Compound; Space group; Method; Result
BaScPuO6; P-31c; r²SCAN; "site moments (Pu) 1.16 μB; site moments (O) -0.06 μB"
Cu3RuO6; R-3, #148; r²SCAN; site moments (Cu) -0.29 μB
Ti2FeIr9; P4/mmm, #123; r²SCAN; site moments (Fe) 3.22 μB
NaTl4Np3S8; R-3m, #166; r²SCAN+rVV10; site moments (Np) 3.20 μB